| formula | symmetry | measured | method | remark | mean electronic relative permittivity | long-wavelength refractive index (mean over directions) |
|---|---|---|---|---|---|---|
| monoclinic BaSnO3 | C2/m, monoclinic | BaSnO3 (Pm-3m): electronic permittivity = 3.39 (single crystal, 298 K, melt-grown, ellipsometry); BaSnO3 (cubic perovskite, Pm-3m): refractive index = 1.92 (single crystal, at 1800 nm) | AK13 | - | 3.509 | 1.873 |
| orthorhombic BaAg2HfS4 | I222, orthorhombic | - | DFT-PBEsol | doubtful | 7.347 | 2.711 |
| monoclinic SrCaSn4Se6 | C2/m, monoclinic | - | DFT-PBEsol | doubtful | 19.07 | 4.367 |
| monoclinic ScIn2GaN4 | C2/m, monoclinic | - | DFT-PBEsol | doubtful | 9.908 | 3.148 |